Within hybrid DFT (HSE06), a C vacancy with added 2 H near the interface of SiO2 on the polar faces of 4H-SiC (distance from interface 1 3.8 Å, within 4H-SiC, (0001) Si-face in contact with SiO2) (remark: one site in one model; a metastable level; this method missed its lab check) is found to have a Fermi level above the 4H-SiC VBM at which charge states 0 and -1 have equal formation energy of 2.94 eV and a Fermi level above the 4H-SiC VBM at which charge states -1 and -2 have equal formation energy of 2.91 eV.